PET-MAD-S 1.6+D3(BJ) (machine-learned potential) run on TiSn2S6 in C2/m, sheet, 1L finished: formation energy = -0.82 eV atom⁻¹
GGA-PBEsol run on zinc blende AlAs in F-43m finished: formation energy = -0.44 eV atom⁻¹; vs measured: formation enthalpy -116.3 kJ/mol, or -0.6027 eV/atom (298.15 K)
MACE-MPA-0 (machine-learned potential) run on LiNaAg2O2 in C2/c finished: formation energy = -0.92 eV atom⁻¹
SevenNet-l3i5+D3(BJ) (machine-learned potential) run on ordered BiAl0.5Ga0.5O3 in R3 finished: formation energy = -1.90 eV atom⁻¹
GGA-PBE run on NbMoB4 in Immm (remark: doubtful: it includes the strain energy of another functional's geometry) finished: formation energy = -0.54 eV atom⁻¹
DFT-LDA run on PbBr2 in R-3m, sheet, 1L (remark: doubtful: it includes the strain energy of another functional's geometry) finished: formation energy = -1.07 eV atom⁻¹
PBE+D3(BJ) run on Ca2N in R-3m (remark: doubtful: it includes the strain energy of another functional's geometry) finished: formation energy = -0.85 eV atom⁻¹
optB88-vdW run on WMoSi4 in P4/mmm (remark: doubtful: it includes the strain energy of another functional's geometry) finished: formation energy = -0.19 eV atom⁻¹
GGA-PBE run on B20 CoGe in P2_13 (remark: doubtful: it includes the strain energy of another functional's geometry) finished: formation energy = -0.11 eV atom⁻¹
PBE+D3 run on Li3AlGa2O6 in C2/m finished: formation energy = -2.13 eV atom⁻¹
r²SCAN+D3(BJ) run on Hf3Zr2S10 in C2/m finished: formation energy = -1.88 eV atom⁻¹
vdW-DF2 run on CuSnO2 in P4mm, sheet, 1L (remark: doubtful: it includes the strain energy of another functional's geometry) finished: formation energy = -0.89 eV atom⁻¹
GGA-PBE run on Ba2TiSnO6 in P4/mmm finished: formation energy = -2.66 eV atom⁻¹
PET-MAD-S 1.6+D3(BJ) (machine-learned potential) run on CaCdF4 in Pmmn finished: formation energy = -3.42 eV atom⁻¹
GGA-PBEsol run on Ga10AlInP10As2 in P1 finished: formation energy = -0.24 eV atom⁻¹
GGA-PBEsol run on PtCdPb in F-43m finished: formation energy = -0.20 eV atom⁻¹
DFT-LDA run on rock salt ScN in Fm-3m (remark: doubtful: it includes the strain energy of another functional's geometry) finished: formation energy = -2.33 eV atom⁻¹; vs measured: formation enthalpy -75 kcal/mol (298 K)
DFT-LDA run on ordered Zn0.75Cd0.25S0.5Se0.25Te0.25 in Cm (remark: doubtful: it includes the strain energy of another functional's geometry) finished: formation energy = -0.60 eV atom⁻¹
GGA-PBE run on ordered Ta1.5Nb0.5GeSe in C2 finished: formation energy = -0.38 eV atom⁻¹
rev-vdW-DF2 run on HfTaC2 in R-3m (remark: doubtful: it includes the strain energy of another functional's geometry) finished: formation energy = -0.92 eV atom⁻¹
PBE+D3(BJ) run on InAlO3 in Cm (remark: doubtful: it includes the strain energy of another functional's geometry) finished: formation energy = -2.17 eV atom⁻¹
SevenNet-l3i5 (machine-learned potential) run on Mg2SnO2Se2 in Cm finished: formation energy = -1.37 eV atom⁻¹
GGA-PBE run on TiSiCO6 in P2 finished: formation energy = -2.14 eV atom⁻¹
r²SCAN+rVV10 run on ordered Hf0.25Zr0.5Ti0.25O2 in C222 (remark: doubtful: it includes the strain energy of another functional's geometry) finished: formation energy = -3.71 eV atom⁻¹